TiPdNi$_{4}$ [F-43m], neutral titanium on the palladium site, supercell size: 24 atoms by r²SCAN → average DOS within approximately ±0.4 eV of the Fermi level 0.874 states/eV per atom
ordered Hf$_{0.5}$Zr$_{1.5}$S$_{3}$ [C2/m] by PBEsol → average DOS within approximately ±0.4 eV of the Fermi level 0.382 states/eV per atom
BaIr$_{2}$ [P4$_{3}$32] by PBEsol+SOC → average DOS within approximately ±0.4 eV of the Fermi level 0.607 states/eV per atom
Ni$_{3}$MoAl$_{2}$B$_{4}$ [Cm] by PBEsol → average DOS within approximately ±0.4 eV of the Fermi level 0.324 states/eV per atom, excess enthalpy over a mechanical mixture of Cmmm Ni$_{2}$AlB$_{2}$ and Cmmm Mo$_{2}$AlB$_{2}$ 61.86 meV atom⁻¹
HfNiGe [Pnma] by PBEsol → average DOS within approximately ±0.4 eV of the Fermi level 0.396 states/eV per atom
Pt$_{3}$Ag$_{3}$Te$_{8}$ [R-3m], neutral interstitial platinum, supercell size: 28 atoms by HSE06 → average DOS within approximately ±0.4 eV of the Fermi level 0.362 states/eV per atom
TiNiSi [P-62m], Ge substituting for Si (next to 3 Ni and 6 Ti), 1 in 9 by LDA → average DOS within approximately ±0.4 eV of the Fermi level 0.694 states/eV per atom
AmSb [R-3m], La substituting for Am, 1 in 14 by rVV10 → average DOS within approximately ±0.4 eV of the Fermi level 2.079 states/eV per atom, spin polarization around the Fermi energy 6.45 %, cell spin magnetic moment 6.238 μ_B, largest atomic spin magnetic moment 6.238 μ_B
CaIn$_{6}$Sn [P4/mmm], neutral vacancy on the calcium sublattice, supercell size: 32 atoms by HSE06 (remark: doubtful) → average DOS within approximately ±0.4 eV of the Fermi level 0.381 states/eV per atom
V13W3 [Amm2], Ti substituting for W (next to 12 V and 2 W), 1 in 6 by r2SCAN+SOC → average DOS within approximately ±0.4 eV of the Fermi level 1.401 states/eV per atom
Y$_{3}$Pd$_{4}$Ga$_{4}$ [C2/m] by PBEsol → average DOS within approximately ±0.4 eV of the Fermi level 0.550 states/eV per atom
YNi4Cu8 [C2/m], neutral H interstitial, 26-atom cell by LDA → average DOS within approximately ±0.4 eV of the Fermi level 0.569 states/eV per atom
Zr$_{5}$TiC$_{6}$ [C2/m] by vdW-DF-C09 → average DOS within approximately ±0.4 eV of the Fermi level 0.163 states/eV per atom
TiNbGe [P-62m], neutral vacancy on the germanium sublattice (6-fold site), supercell size: 27 atoms by r²SCAN → average DOS within approximately ±0.4 eV of the Fermi level 0.503 states/eV per atom
NbW3SSe7 [Pm], neutral W vacancy (site 3 of 3), 24-atom cell by r²SCAN → average DOS within approximately ±0.4 eV of the Fermi level 0.396 states/eV per atom
La$_{2}$Pt$_{4}$CuSi$_{3}$ [C222], indium-on-silicon substitution (5-fold site), 1/9 substitution by N12 → average DOS within approximately ±0.4 eV of the Fermi level 0.532 states/eV per atom